DFT results

| Crystal | Case | Theory | Remark | Result |
|---|---|---|---|---|
| amorphous InGaZnO_x (In/Ga/Zn molar ratio 1/2/1) | Ga atom (bonded to 4 O; 3.50 Å from the defect) at interstitial H (charge -1; as H on metal; nearest metals Ga at 1.6 Å, Ga at 2.7 Å, Zn at 2.7 Å, Zn at 3.0 Å and Zn at 3.3 Å) | HSE06 on r2SCAN geometries | such values missed their lab check; a learned potential made the glass; usually not the lowest form at this charge | quadrupole coupling C_Q of ⁷¹Ga -22.5 MHz |
| amorphous Ga-Zn oxide (Ga:Zn = 5:1) | Ga atom (bonded to 5 O; 3.30 Å from the defect) at an O vacancy holding one H (charge +1; as H on metal; the missing O was bonded to 3 Ga; nearest metals Ga at 1.7 Å, Ga at 2.3 Å, Ga at 2.5 Å, Ga at 2.9 Å and Ga at 3.3 Å) | HSE06 on r2SCAN geometries | such values missed their lab check; a learned potential made the glass | quadrupole coupling C_Q of ⁷¹Ga 20.9 MHz |
| amorphous In-Ga-Zn oxide (In:Ga:Zn = 1:4:1) | Ga atom (bonded to 4 O at 1.82 to 1.88 Å) (the 3rd highest in coupling of 3 such), defect-free, quenched sample 3 | LAK on r2SCAN geometries | such values missed their lab check; a learned potential made the glass | quadrupole coupling C_Q of ⁷¹Ga 11.8 MHz |
| amorphous In-Ga oxide (In:Ga = 1:2) | Ga atom (bonded to 4 O; 3.07 Å from the defect) at interstitial H (charge +1; as a hydroxyl; nearest metals Ga at 2.4 Å, In at 2.8 Å, Ga at 2.8 Å, In at 3.0 Å and Ga at 3.1 Å) | HSE06 on r2SCAN geometries | such values missed their lab check; a learned potential made the glass | quadrupole coupling C_Q of ⁷¹Ga -12.0 MHz |
| amorphous InGaZnO_x (In/Ga/Zn molar ratio 2/3/1) | Ga atom (bonded to 5 O; to 4 O without the defect; 3.99 Å from the defect) at an O vacancy (charge +2; the missing O was bonded to 1 In and 2 Ga; nearest metals Ga at 1.9 Å, Ga at 2.3 Å, In at 2.5 Å, In at 3.0 Å and Ga at 3.2 Å) | HSE06 on r2SCAN geometries | such values missed their lab check; a learned potential made the glass | quadrupole coupling C_Q of ⁷¹Ga -22.1 MHz |
| amorphous Ga-Zn oxide (Ga:Zn = 2:1) | Ga atom (bonded to 4 O at 1.82 to 1.87 Å), defect-free, quenched sample 5 | r2SCAN with semicore states | such values missed their lab check; a learned potential made the glass; the sign means little, as η is near 1 | quadrupole coupling C_Q of ⁷¹Ga -11.4 MHz |
| a-InGaO (In:Ga = 1:5) | Ga atom (neighbours O at 1.82, 1.86 and 2.01 Å; H at 1.52 Å; nearest metal Ga at 2.97 Å; 1.52 Å from the defect) at interstitial H (charge -1; as H on metal; nearest metals Ga at 1.5 Å, Ga at 2.2 Å, Ga at 2.6 Å, Ga at 3.2 Å and Ga at 3.3 Å) | HSE06 on r2SCAN geometries | such values missed their lab check; a learned potential made the glass; usually not the lowest form at this charge | quadrupole coupling C_Q of ⁷¹Ga 34.5 MHz; field-gradient asymmetry η 0.58 |
| a-GaZnO (Ga:Zn = 1:1) | Ga atom (bonded to 4 O; to 5 O without the defect; 2.17 Å from the defect) at an O vacancy (charge +2; the missing O was bonded to 2 Ga and 2 Zn; nearest metals Ga at 2.2 Å, Zn at 2.4 Å, Zn at 2.5 Å, Ga at 2.6 Å and Ga at 3.2 Å) | LAK on r2SCAN geometries | such values missed their lab check; a learned potential made the glass | quadrupole coupling C_Q of ⁷¹Ga -10.8 MHz |
| non-crystalline Ga2O3 | Ga atom (bonded to 4 O; 2.72 Å from the defect) at an O vacancy holding two H (charge +2; as one H on metal and a hydroxyl; the missing O was bonded to 3 Ga; nearest metals Ga at 1.9 Å, Ga at 2.3 Å, Ga at 2.5 Å, Ga at 2.7 Å and Ga at 2.9 Å) | r2SCAN | such values missed their lab check; a learned potential made the glass | quadrupole coupling C_Q of ⁷¹Ga 8.9 MHz; field-gradient asymmetry η 0.79 |